First-principles data

wet-etch step in which aqueous F⁻ together with NH₄⁺ breaks the Si-Ge bond of SiH₂(GeH₃)-GeH₃ (cluster model for SiGe), associative mechanism, 3 additional explicit waters, preformed etchant complex at 1 mol/L | PBE0-D3(BJ)/SMD//B3LYP-D4 (remark: this method missed its lab check; ωB97M-V's barriers for Ge and SiGe are far above those from measured etch rates) | Gibbs energy barrier at 25 °C (largest rise from the reactants or any minimum reached first): 95.9 kJ/mol | log10 of the Eyring rate per bond in s⁻¹ (25 °C, 1 mol/L of preassociated etchant): -4.0
aqueous cleavage of the Si-H bond of Si-H on the dimer of a nine-atom cage cut from Si(100) and capped with H (a cluster model of silicon) by F⁻ with NH4⁺, associative mechanism, 3 additional explicit waters, preformed etchant complex at 1 mol/L | ωB97M-V/SMD//B3LYP-D4 (remark: this method missed its lab check) | Gibbs energy barrier at 25 °C (largest rise from the reactants or any minimum reached first): 121.3 kJ/mol | log10 of the Eyring rate per bond in s⁻¹ (25 °C, 1 mol/L of preassociated etchant): -8.5
reaction of the NH₂O⁻ anion with Ge(OH)₃–SiH₃ (model compound for SiGe) that cleaves the Ge–Si linkage in water, associative pathway, 3 additional explicit waters, etchant concentration 1 mol/L | r2SCAN-D4/SMD//B3LYP-D4 (remark: this method missed its lab check; B3LYP-D4 and ωB97M-V disagree, so the saddle may be misplaced; ωB97M-V's barriers for Ge and SiGe are far above those from measured etch rates) | Gibbs energy barrier at 25 °C (largest rise from the reactants or any minimum reached first): 105.9 kJ/mol | log10 of the Eyring rate per bond in s⁻¹ (25 °C, 1 mol/L of etchant): -5.8
Si-Si bond oxidation by H₂SO₅ in water (silicon cluster model Si(SiH₃)₂F-SiH₃), 3 extra explicit H2O, preassociated etchant at 1 mol/L, multistep oxidation | r2SCAN-D4/SMD//B3LYP-D4 (remark: this method missed its lab check) | Gibbs energy barrier at 25 °C (largest rise from the reactants or any minimum reached first): 85.0 kJ/mol | log10 of the Eyring rate per bond in s⁻¹ (25 °C, 1 mol/L of preassociated etchant): -2.1